We ran transition-state theory on optB88-vdW//r2SCAN+rVV10 on the reaction O-H* + Ru(EtCp)(dmpd) → O-Ru(dmpd)* + EtCpH (Ru(EtCp)(dmpd) = (2,4-dimethylpentadienyl)(ethylcyclopentadienyl)ruthenium) on methylated amorphous SiO₂ with 2.8 Si-CH₃/nm² and 1.4 OH/nm² (model of SiOCH) (1.45 nm² cell, gas at 10 Pa) (remark: r2SCAN+rVV10 missed its lab check on sticking probabilities; one patch of a glass that a learned potential made; the slab may have a lower form) and found that its base-10 logarithm of the unimolecular rate constant from the adsorbed state in s⁻¹ at 250 °C is -2.7.